Sr3GeO [Pnma], (001) surface, 3.5 Å film by PBEsol+D3 => ionization energy 1.43 eV